{"compound": "TiSi2", "space_group": "Fddd", "system": "randomly placed Ta atoms on Ti sites, 6.2 per 100 lattice sites, or 19% of the Ti sites", "method": "r²SCAN on PBEsol geometries", "Fermi-level DOS per atom [states/(eV atom)]": 0.27}
{"compound": "substitutional Pt on the Ta site in amorphous Ta39Al14N47", "system": "arithmetic mean over sites", "method": "PBEsol on r²SCAN geometries", "remark": "not checked against measurements; a learned potential made the glass", "E_f of the substitutional defect relative to bulk Pt and bulk Ta [eV]": 1.67}
{"compound": "TaBr5* → TaBr4* + Br* on the Al-terminated Al3Ta(110) surface with 5.0 C2H5/nm² preadsorbed", "system": "periodic surface cell of 1.4 square nanometres", "method": "RPBE//rev-vdW-DF2", "remark": "the layer rearranges into a higher form than its reference, and a lower one may exist; the reactant is unbound in this method, so this means little", "activation barrier relative to the adsorbed reactant [eV]": 1.22}
{"compound": "an extra Sn atom in silicon-rich hydrogenated amorphous silicon nitride (SiN:H) with 13% H", "system": "charge +2, Fermi level at mid-gap, mean over cells' lowest sites", "method": "r2SCAN meta-GGA", "remark": "not checked against measurements; the glass is a bond-switching model", "dissolution energy relative to bulk Sn [eV]": 3.16, "E_sol (ref. free Sn atom) [eV]": 0.03}
{"compound": "a-In-Zn-O (cation ratio In:Zn = 1:3)", "system": "Zn atom (bonded to 4 O; 2.90 Å from the defect) at an O vacancy with one H 3.5 Å away (charge -1; as H on metal; the missing O was bonded to 1 In and 3 Zn; the metals nearest to the vacant site are Zn at 1.5 Å, Zn at 2.0 Å, Zn at 2.1 Å, In at 2.1 Å and In at 3.5 Å)", "method": "r2SCAN meta-GGA", "remark": "not checked against measurements; a learned potential made the glass; it may ionize in a larger cell; metals trap two of the electrons, and in HSE06 such forms are almost never as stable as charge +1; without the cell's charged background, about 0.2 eV higher per unit of positive charge; with the core hole its sign may differ", "initial-state contribution to the Zn 1s binding energy shift from the average over Zn atoms in the defect-free film [eV]": 0.15, "initial-state chemical shift of the Zn 1s XPS binding energy from the same atom's defect-free value [eV]": 0.11}
{"compound": "bond scission in TaCl5* yielding TaCl4* + Cl* on Si-terminated TaSi2(10-12) after adsorption of an additional 11.8 Si atoms nm⁻²", "system": "periodic surface cell of 1.53 square nanometres", "method": "rev-vdW-DF2", "remark": "this method missed its lab check on clean surfaces' barriers", "transition-state energy relative to the gas-phase reactant [eV]": -1.21, "change in transition-state energy from the clean surface, with both energies relative to the gas [eV]": 0.32}
{"compound": "OH/H-terminated AlN(10-10) (one OH on each surface Al, one H on each surface N)", "system": "band of the O-H stretch of hydrogen-bonded OH bonded to Al and Hf (one mode per cell) at the reacting site after the step O-H* + HfCl4 → O-HfCl3* + HCl, slab model with a cell area of 0.9 nm²", "method": "r²SCAN+rVV10", "remark": "the product may have lower forms", "⟨d⟩ of the stretching bonds [Å]": 0.980, "Cartesian spring constant between the bonded atoms along the internuclear axis [eV/Å²]": 41.4, "H···O H-bond distance [Å]": 1.98}
{"compound": "bare β-Si3N4(10-10)", "system": "etch step HBr(g) → Br (on 1 Si) + H (on 1 N) (HBr splitting its H-Br bond, starting over Si and N), 1.32 nm² cell", "method": "r²SCAN+rVV10", "remark": "not checked against measurements; other bonds change too", "ΔE of the same dissociation, separated reactants to lowest-energy product found, bonding not necessarily as in the equation [eV]": -4.24}
{"compound": "a-InGaZnO4 with OH coverage of 6.9 nm⁻²", "system": "surface Ga atom (bonded to 3 O, and to N of the adsorbate; 1.2 Å below the adsorbate-free surface's top heavy atom) beside intact adsorbed Ga(NMe2)3, θ = 0.86 nm⁻²", "method": "PBEsol ΔSCF on r²SCAN+rVV10 geometries", "remark": "its lab check passed, but had no case like this; one small patch, and a learned potential made the glass; the surface is metastable, as it has a lower form; a bond of the surface opens", "Ga 2p3/2 binding energy shift relative to the substrate peak [eV]": 0.47}
{"compound": "zinc-blende GaP", "space_group": "F-43m", "system": "Ni on Ga's site, in its lowest form at each charge", "method": "HSE06 hybrid DFT", "remark": "not checked against measurements", "formation energy change ΔE_form at the VBM for defect charge -1 and a -1.5% hydrostatic change in cell volume [meV]": -35, "formation energy change ΔE_form at the VBM for defect charge -1 and a +1.5% hydrostatic change in cell volume [meV]": 31, "formation energy shift for q = -1 at E_F = E_V under -2% in-plane biaxial strain on (001), energetically preferred orientation [meV]": -172, "formation energy shift for q = -1 at E_F = E_V under +2% in-plane biaxial strain on (001), energetically preferred orientation [meV]": -140, "strain-induced shift in formation energy for the lowest-energy defect orientation, uniaxial stress along [110], -1% strain, q = -1, E_F = E_VBM [meV]": -89, "strain-induced shift in formation energy for the lowest-energy defect orientation, uniaxial stress along [110], +1% strain, q = -1, E_F = E_VBM [meV]": -57}
{"compound": "inward diffusion of S at the Al-terminated γ-TiAl(110) surface", "system": "indices of the four-atom cell, 1.5 S atoms/nm², from its most stable site on the surface to that up to 2.15 Å deep", "method": "rev-vdW-DF2 + harmonic transition-state theory", "remark": "not checked against measurements; the saddle leads to a state with a displaced host atom", "log₁₀(k/s⁻¹) at 200 °C": -19.3, "log₁₀(k/s⁻¹) at 300 °C": -13.8, "log₁₀(k/s⁻¹) at 400 °C": -9.9}
{"compound": "a-In-Zn-O (cation ratio In:Zn = 5:1)", "system": "O atom (bonded to 2 In and 1 Zn at 1.89 to 2.12 Å), melt-quench model no. 5, without defects", "method": "LAK on r²SCAN geometries", "remark": "such values missed their lab check; a learned potential made the glass", "nuclear quadrupole coupling constant C_Q of ¹⁷O [MHz]": 4.52}
{"compound": "gold dialuminide", "space_group": "No. 225", "system": "substitutional Ru impurity at the Au site", "method": "RPBE on r²SCAN geometries", "remark": "not checked against measurements", "Ru impurity formation energy, referenced to bulk Ru and bulk Au [eV]": 0.03}
{"compound": "reaction Rh(acac)(CO)2* → Rh(CH3C(O)CHC(CH2)O)(CO)2* + H* on Rh(211) precovered with 1.7 acac per nm²", "system": "1.78 nm² cell, acac: acetylacetonate", "method": "harmonic transition-state theory on rev-vdW-DF2", "remark": "this method missed its lab check on clean surfaces' barriers; may be too fast, as any rise to the separated fragments isn't counted", "log10(k_f/s⁻¹) at 200 °C": 2.6, "log10(k_f/s⁻¹) at 300 °C": 4.1, "log10(k_f/s⁻¹) at 400 °C": 5.3}
{"compound": "amorphous In-Ga oxide (In:Ga = 1:2)", "system": "O atom (of a hydroxyl; neighbours Ga at 1.88 Å (which has 4 O), Ga at 1.91 Å (5 O); H at 0.984 Å; 0.98 Å from the defect) at interstitial H (charge +1; as a hydroxyl; nearest metals Ga at 2.6 Å, Ga at 2.6 Å, Ga at 2.7 Å, Ga at 3.1 Å and In at 3.3 Å), 1 eV broadening, energy scale calibrated to ZnO's measured peak", "method": "r²SCAN with half a core hole", "remark": "not checked against measurements; a learned potential made the glass; includes a lasting rearrangement of the glass", "O K-edge XANES peak height (absolute cross section, peak 1 of 2) [Mb]": 1.07, "O K-edge XAS peak cross-section (peak 2 of 2) [Mb]": 1.30}
{"compound": "zirconium(III) nitride", "space_group": "No. 225", "system": "suspended 0.45 nm diameter [100]-oriented nanowire, 6 atoms per unit cell, composition Zr3N3, T = 300 K, transport along the wire axis", "method": "PBEsol on rescaled r²SCAN geometries", "remark": "not checked against measurements; run without spin, though it may be magnetic", "conductance in the ballistic limit [G₀]": 1.44, "ballistic conductance per unit area [×10¹⁵ S/m²]": 0.720, "ratio of ballistic conductance per cross-sectional area to that of the bulk": 0.680, "σ/σ_bulk in the constant relaxation time approximation with τ = τ_bulk": 0.345}
{"compound": "one H2O molecule on free-standing monolayer h-BN, 13-atom hole (three rings about one B), 9 rim atoms each with one H", "method": "r²SCAN+rVV10", "ZPE correction to the energy of the transition state for passing through, relative to the free gas [eV]": 0.036}
{"compound": "TiRu", "space_group": "No. 221", "system": "N bound to the Ti vacancy, N coordination: 1 Ru + 4 Ti, one Ru relocated (Ru site → Ti site)", "method": "r2SCAN meta-GGA", "Bader charge on N [e]": -1.51, "N Bader volume [Å^3]": 10.7}
{"compound": "ZnF2(110) with one added ZnF2 unit", "system": "reaction Zn(HCOO)2* → Zn(HCOO)2(g) at the added Zn atom (originally bonded to 5 F), 1.65 nm² cell", "method": "HSE06-D3(BJ)//r²SCAN+rVV10", "remark": "not checked against measurements", "ΔE_des of the etch product [eV]": 2.75}
{"compound": "niobium trialuminide", "space_group": "No. 139", "system": "D022 structure, shear on the (110) plane in the [1-10] direction, remaining stresses relaxed to zero", "method": "r2SCAN meta-GGA", "remark": "past the first instability in r2SCAN", "d(Nb–Al) of the most stretched bond at shear strain γ = 19.2% [Å]": 3.046, "d(Nb–Al) of the most stretched bond at shear strain γ = 20.2% [Å]": 3.055, "d(Nb–Al) of the most stretched bond at shear strain γ = 21% [Å]": 3.063, "d(Nb–Al) of the most stretched bond at shear strain γ = 21.9% [Å]": 3.071, "d(Nb–Al) of the most stretched bond at shear strain γ = 22.8% [Å]": 3.078, "d(Nb–Al) of the most stretched bond at shear strain γ = 24.5% [Å]": 3.094}
{"compound": "reaction Ir(C2H4)2(acac)* → Ir(CH3C(O)CC(CH3)O)(C2H4)2* + H* on Ir(211) precovered with 2.2 Si per nm²", "system": "1.82 nm² cell, acac: acetylacetonate", "method": "r²SCAN+rVV10//rev-vdW-DF2", "remark": "the same calculation in rev-vdW-DF2 missed its lab check on clean surfaces' barriers; an adsorbed state may be short-lived", "activation barrier relative to the adsorbed reactant [eV]": 0.54}
{"compound": "B_Si near the Si3N4/Si(001) interface", "system": "d_int = 0.7 Å (in Si, from interface #1)", "method": "r2SCAN meta-GGA", "remark": "one site in one model; includes a wider rearrangement of the stack; the same calculation in HSE06 missed its lab check", "E(+1/0) − E_V, with E_V of Si [eV]": 0.14, "E(0/-1) − E_V, with E_V of Si [eV]": 0.31}
{"compound": "amorphous In-Ga oxide (In:Ga = 1:5)", "system": "60 Ga atoms, defect-free, quenched sample 5", "method": "r²SCAN with semicore states", "remark": "such values missed their lab check; a learned potential made the glass", "all-site mean magnitude of C_Q (eQV_zz/h) for ⁷¹Ga [MHz]": 19.0, "average absolute nuclear quadrupole coupling constant (C_Q) of ⁷¹Ga for the 34 sites with 4-fold oxygen coordination [MHz]": 18.7, "average absolute nuclear quadrupole coupling constant (C_Q) of ⁷¹Ga for the 25 sites with 5-fold oxygen coordination [MHz]": 18.5}
{"compound": "reaction Sc(Me-amd)3* → Sc(Me-amd)2* + Me-amd* on Al/Sc-terminated Al3Sc(111) precovered with 2.0 Me-amd per nm²", "system": "2.03 nm² cell, Me-amd: N,N'-dimethylacetamidinate", "method": "optB88-vdW//rev-vdW-DF2", "remark": "the same calculation in rev-vdW-DF2 missed its lab check on clean surfaces' barriers; the layer rearranges into a higher form than its reference, and a lower one may exist", "activation barrier relative to the adsorbed reactant [eV]": 0.93}